formula	symmetry	method	elastic constant C44 [GPa]	Poisson's ratio (Hill average)
InGa3S4	R3m	PET-OMAD-S+D3(BJ) (machine-learned potential)	12.93	0.272